DFT results

crystal  space group  case  method  remark  result  observed
indium orthophosphate  I$\bar{4}$, tetragonal  -  DFT-PBEsol  doubtful  directionally averaged hole effective mass (harmonic mean) 4.337 mₑ  -
Na$_2$O$_6$SeSi  R3, rhombohedral  +1.5% biaxial strain in the (11-20) plane  r²SCAN0  -  calculated direct band gap 6.609 eV; energy difference ΔE with respect to the unstrained lattice 3.371 meV/atom; average of the two in-plane principal stresses (tension taken as positive) 3.420 GPa  -
Be2Si2Bi3Sb  C2  -  SCAN+rVV10  -  V/N 26.1 Å³ per atom  -
CSiSn$_6$  P3m1, trigonal  +1.5% biaxial strain in the (0001) plane, other dimensions held  LAK  -  calculated bandgap 0.00 eV  -
Ca2AlN4  I4/mmm  -  SevenNet-0 (machine-learned potential)  without LO-TO splitting  highest-frequency Γ mode without LO–TO splitting 633 1/cm  -
C$_4$Mo$_3$Nb$_5$  Cm, monoclinic  -  DFT-HSE06  -  ΔH$_f$ -0.48 eV/atom  -
Cd$_2$Mg$_3$S$_6$Zn  P1, triclinic  -  DFT-HSE06  doubtful: it includes the strain energy of another functional's geometry  E$_{mix}$ (ref. CdZn$_2$S$_3$ and CdMg$_2$S$_3$, both Cc) 2.541 meV/atom  -
yttrium orthoniobate  I4$_1$/amd, tetragonal  +4.5% shear strain between [100] and [001]  DFT-r2SCAN  without LO-TO splitting  highest-frequency Γ mode without LO–TO splitting 910 1/cm  unstrained YNbO4 (M fergusonite (monoclinic), C2/c): highest zone-centre phonon 832 cm⁻¹ (Raman-active modes only, Raman spectroscopy)
Pt2Mo-type MoNi$_2$  Immm, orthorhombic  -4.5% biaxial strain in the (001) plane  r²SCAN-L  -  V/N 11.7 Å³ per atom  -
ordered In$_{1.5}$Ga$_{0.5}$S$_{1.5}$Se$_{1.5}$  R3, rhombohedral  -1% biaxial strain in the (0001) plane  HSE12  -  calculated direct band gap 0.752 eV; energy difference ΔE with respect to the unstrained lattice 2.352 meV/atom; average of the two in-plane principal stresses (tension taken as positive) -1.668 GPa  -
ordered SrAgSi$_{0.5}$Ge$_{0.5}$  P4mm, tetragonal  -  DFT-PBEsol  -  V/N 23.9 Å³ per atom  -
NaRhS$_2$  P$\bar{3}$m1, trigonal  -  PET-MAD-S 1.6 (machine-learned potential)  -  G$_H$ 40.23 GPa; Hill Young's modulus E$_H$ 101.8 GPa; elastic modulus C$_{11}$ 145.3 GPa; elastic modulus C$_{12}$ 50.51 GPa; elastic modulus C$_{13}$ 39.21 GPa; elastic modulus C$_{33}$ 109.6 GPa  -